{"formula": "W8PbTa7", "sg": "No. 12", "case": "short dopant–dopant distance", "xc": "HSE06 hybrid DFT", "remark": "doubtful: it includes the strain energy of another functional's geometry", "binding energy Eb of the defect pair (negative for attraction) [eV]": -0.191}
{"formula": "alpha-tungsten diphosphide(100) surface", "case": "film thickness 11.1 Å", "xc": "PET-OMat-S (machine-learned potential)", "surface energy σ [J/m^2]": 1.39}
{"formula": "Li2TiF6 (lithium hexafluorotitanate)", "sg": "No. 162", "case": "neutral F-site vacancy, calculated in a cell of 27 atoms", "xc": "DFT (PBEsol)", "cell spin magnetic moment [μ_B]": 1, "maximum site-projected spin moment [μ_B]": 0.393}
{"formula": "BaTa2O6 (barium metatantalate)", "sg": "No. 162", "case": "(10-11)-oriented surface, film thickness 10.7 Å", "xc": "r2SCAN meta-GGA", "IP [eV]": 7.25}
{"formula": "La5CS4(110) surface", "sg": "No. 87", "case": "film thickness 12.9 Å", "xc": "r2SCAN+SOC", "theoretical band gap [eV]": 0.00}
{"formula": "ZnHf4N3", "sg": "No. 194", "case": "Cd-for-Zn substitution, 1-in-6 replacement", "xc": "BEEF-vdW", "N(E) within ~0.4 eV of EF [states/eV per atom]": 0.348}
{"formula": "SnMn2S6", "sg": "No. 12", "case": "neutral Mn self-interstitial, 27-atom simulation cell, with respect to the elemental phases", "xc": "BEEF-vdW", "remark": "doubtful: it includes the strain energy of another functional's geometry", "E_form [eV]": -0.86}
{"formula": "AgMg5CaSr", "sg": "No. 6", "xc": "LAK", "N(E) within ~0.4 eV of EF [states/eV per atom]": 0.480}